Computed values

Formula & Symmetry & Functional & Result & experiment \\
\hline
ordered Mg$_{0.75}$Cd$_{0.25}$Po & P-3m1 & r2SCAN+rVV10 & density 7.32 g/cm³; energy relative to competing phases 47 meV atom⁻¹; cohesive energy 2.65 eV per atom & - \\
Mg$_2$W$_3$O$_8$ & P6$_3$mc & r2SCAN & density 8.42 g/cm³; energy relative to competing phases 25 meV atom⁻¹; cohesive energy 6.28 eV per atom & - \\
Zr$_2$Se$_2$S & Fddd & r2SCAN & density 5.56 g/cm³; energy relative to competing phases 22 meV atom⁻¹; cohesive energy 5.55 eV per atom; density of states at the Fermi level 0.51 per eV per atom & - \\
GeP & Fm-3m & r2SCAN & density 5.04 g/cm³; energy relative to competing phases 180 meV atom⁻¹; cohesive energy 3.48 eV per atom; density of states at the Fermi level 0.26 per eV per atom & GeP (tetragonal high-pressure phase (distorted NaCl), quenched, I4mm): density = 4.9 g/cm³ (X-ray density) \\
MgZn2BeTe4 & I-4 & r2SCAN & density 4.96 g/cm³; energy relative to competing phases 28 meV atom⁻¹; cohesive energy 2.83 eV per atom & - \\
HgMoAs$_2$Se$_2$ & P3m1 & r2SCAN+rVV10 & density 7.19 g/cm³; energy relative to competing phases 43 meV atom⁻¹; cohesive energy 3.38 eV per atom & - \\
Sc$_3$MgZr$_4$VTc$_{15}$ & P3m1 & PBEsol & density 8.62 g/cm³; energy relative to competing phases 35 meV atom⁻¹; density of states at the Fermi level 0.99 per eV per atom & - \\
YZrB4 & P6/mmm & r2SCAN & density 5.55 g/cm³; energy relative to competing phases -6 meV atom⁻¹; density of states at the Fermi level 0.22 per eV per atom & - \\
PtHfTe4 & P21/m & vdW-DF3-opt2 & density 8.78 g/cm³; energy relative to competing phases 53 meV atom⁻¹; density of states at the Fermi level 0.33 per eV per atom & - \\
SbSF & P2$_1$/c & r2SCAN+rVV10 & density 4.66 g/cm³; energy relative to competing phases 31 meV atom⁻¹; cohesive energy 3.52 eV per atom & - \\
MgSb2 & Pna21 & r2SCAN+rVV10 & density 4.17 g/cm³; cohesive energy 2.65 eV per atom & - \\
Si$_8$H$_3$Br$_3$ & P6$_3$ & r2SCAN & density 2.52 g/cm³; energy relative to competing phases 75 meV atom⁻¹; cohesive energy 3.64 eV per atom & - \\
NaGaSb4 & Pc & r2SCAN+rVV10 & density 5.34 g/cm³; cohesive energy 2.67 eV per atom & - \\
Be$_3$Si$_2$ & P-3 & r2SCAN & density 2.17 g/cm³; energy relative to competing phases 107 meV atom⁻¹; cohesive energy 4.04 eV per atom; density of states at the Fermi level 0.11 per eV per atom & - \\
LiCaAg$_2$ & Fm-3m & r2SCAN & density 5.12 g/cm³; energy relative to competing phases 68 meV atom⁻¹; cohesive energy 2.52 eV per atom; density of states at the Fermi level 0.36 per eV per atom & - \\
YAu & Cmcm & r2SCAN & density 9.98 g/cm³; energy relative to competing phases -92 meV atom⁻¹; cohesive energy 4.73 eV per atom; density of states at the Fermi level 0.71 per eV per atom & - \\